Calculated properties

compound; symmetry; method; result
YVCo₂Sb₂; Pmn2₁; r²SCAN + SOC; "spin-orbit-induced spin splitting in the valence band 2 meV; spin splitting of the conduction band 9 meV; spin-splitting parameter α of the conduction band 0.15 eV Å"
TlIn₂PaBr₈; P2/m; r²SCAN+rVV10 shifted to the HSE06 gap; "long-wavelength refractive index 2.12; ε_inf 4.49; n(589 nm) 2.05; birefringence Δn at long wavelengths 0.144; birefringence value (Δn) at λ = 589 nm 0.407; direct optical absorption onset E_onset at 1 μm⁻¹ 1.73 eV"